| Formula | System | Method | Remark | Minimum removal energy over the sites sampled, any ligands coming from the surface [eV] |
|---|---|---|---|---|
| mono-Cl-terminated Si(100)-(2×1) (one Cl bonded to each dimer atom) | removal of one surface atom as SiCl(g), 1.18 nm² slab cell | HSE06//r2SCAN+rVV10 | not checked against measurements; an upper bound | 6.00 |
| F-adsorbed Al(111) (θ = 1.2 F/nm², initially adsorbate-free surface) | removal of one surface atom as AlF(g), 0.83 nm² slab cell | r2SCAN+rVV10 | not checked against measurements; an upper bound | 2.50 |